* ScSbS3 in P2_1/m, no. 11, nanosheet, 2 layers: r2SCAN+D3(BJ) electron effective mass m* 0.56 m_e
* Ag7Cu3 in P4mm, no. 99, (110) slab, 4.0 Å film: r2SCAN nearest-neighbor distance averaged over all atoms 2.601 Å, extent of the slab's atomic coordinates along the surface normal 3.297 Å, shortest nearest-neighbor distance 2.319 Å
* A15 triniobium germanide, point defect Mg_Nb, 4.17% Mg: mBEEF DOS within ~0.4 eV of E_F 0.881 states/eV per atom
* Y6Bi5Te in C2/m, no. 12, (010) slab, 19.8 Å film: PBEsol electron work function 3.79 eV